Computed values

formula & space group & case & functional & remark & ledge formation energy per edge repeat unit [meV] & step line energy [meV/Å] \\
\hline
tungsten & Im-3m, No. 229 & [0-11] step (for a miscut toward (100)) on the (211) surface, vicinal model: unreconstructed (12 5 5), single-height steps, terrace width = 15.5 Å & DFT-PBEsol & the same calculation in r2SCAN+rVV10 missed its lab check; depends on the convention for the terraces' area, here their perpendicular projection & 670 & 150.2 \\